Computed values

| Compound | Symmetry | Case | Theory | Remark | Result |
|---|---|---|---|---|---|
| trigonal Ni2Al3 | P-3m1 | Ni_{i} | PBEsol + transition-state theory with r²SCAN vibrations | the same calculation in r2SCAN missed its lab check on diffusion in compounds | log10 D_defect (cm²/s) at 300 °C, in-plane (⊥ c) -22.7 |
| the reaction IrCp(CO)2* + O* → Ir(CO)2* + cyclo[CH(O)CHCHCHCH]* on Ir(111) | - | - | rev-vdW-DF2 | this method puts whole depositions too far uphill | reaction energy at infinite separation of the adsorbed species 0.22 eV |